Simulation summary

compound, symmetry, case, method, remark, result
gas-phase dissociative ionization e⁻ + NiMe2(tmeda) → NiMe2⁺ + tmeda + 2 e⁻, -, tmeda: tetramethylethylenediamine, B2GP-PLYP-D3(BJ)//ωB97X-D3(BJ), not checked against measurements; spin-contaminated, thermodynamic threshold (T = 0 K) 10.03 eV
an O vacancy near the interface of amorphous Al2O3 on amorphous SiO2, -, "0.5 Å into the amorphous SiO2 from interface 1, total charge +2, reaction: H in the O vacancy + H on a nearby anion → the vacancy + H2", r2SCAN + harmonic transition-state theory, one path at one site in one model; an end point may not be fully relaxed; the products have a lower arrangement; only H's modes are counted; no tunnelling; not checked against measurements, H/D KIE for the reverse step at 125 °C 1.6; H/D KIE for the reverse step at 400 °C 1.8
wurtzite AlN, P63mc, "Ga on Al's site next to S on N's site, in its lowest form at each charge", HSE06, not checked against measurements, "ΔE_form at ε_vol = -1.5% (hydrostatic), q = +1, EF at VBM 278 meV; ΔE_form at ε_vol = +1.5% (hydrostatic), q = +1, EF at VBM -271 meV; change in defect formation energy at -2% biaxial strain in the (001) plane for charge state +1, with the Fermi level at the VBM 356 meV; change in defect formation energy at +2% biaxial strain in the (001) plane for charge state +1, with the Fermi level at the VBM -334 meV; ΔE_form (-1% strain, uniaxial stress ∥ [100], q = +1, EF at VBM, most stable orientation) 54 meV; ΔE_form (+1% strain, uniaxial stress ∥ [100], q = +1, EF at VBM, most stable orientation) -63 meV"
baddeleyite (ZrO2), -, "Nb substitutional on Zr adjacent to a F interstitial defect, charge -2, spin 1, about C1 symmetry, nucleus: O with 3 Zr at 2.15 to 2.26 Å and 1 Nb at 2.18 Å, 2.18 Å from the atom with the most spin", HSE06, -, oxygen-17 hyperfine interaction tensor eigenvalue closest to zero 0.35 MHz; intermediate-magnitude principal value of the ¹⁷O hyperfine tensor -2.66 MHz; oxygen-17 hyperfine interaction tensor eigenvalue farthest from zero 5.11 MHz; A_iso^core(¹⁷O) 1.26 MHz
excess oxygen atom in a-Ti47N33O20, -, "single supercell, highest TS on the easiest percolation path, d(Ti) = 2.02, 2.02, 2.28 Å", r2SCAN, a learned potential made the glass, O net atomic charge (Bader partitioning) -1.21 e; estimated oxygen partial volume v_O -2.4 Å³; ΔM on O incorporation 1.10 Bohr magnetons; maximum host-atom displacement d_max (found for nitrogen) 1.19 Å
reaction N2H4* + O* → NH2NH* + OH* on Ru(10-15) precovered with 8.9 O per nm², -, supercell area of 1.35 nm², harmonic transition-state theory on rev-vdW-DF2, "this method missed its lab check on clean surfaces' barriers; the layer rearranges into a higher form than its reference, and a lower one may exist; the search may have missed a lower arrangement of the layer", "200 °C forward rate constant per site at unit coverages, log10(k/s⁻¹) 8.9; 300 °C forward rate constant per site at unit coverages, log10(k/s⁻¹) 9.5; 400 °C forward rate constant per site at unit coverages, log10(k/s⁻¹) 9.9; common logarithm of the rate constant of the back reaction in s⁻¹ per site, at 300 °C and unit coverages 9.2"
gaseous SnCl(NMe2), -, name: chloro(dimethylamido)tin, binary-encounter-Bethe (BEB) theory on G0W0 levels//ωB97X-D3(BJ), not checked against measurements, electron kinetic energy at the ionisation cross-section peak (E_peak) 66 eV
interstitial H near the Al2SiO5/GaN(0001) interface, -, "0.3 Å into the GaN from interface 2, the N face, (000-1), of GaN against Al2SiO5, bonded to 1 N at charge +1, bonded to 1 Si at charge -1, Fermi level at the VBM of GaN, against H2 molecules", r2SCAN, one site in one model; not checked against measurements, formation energy of the defect with charge q = +1 -1.40 eV; formation energy of the defect with charge q = -1 3.53 eV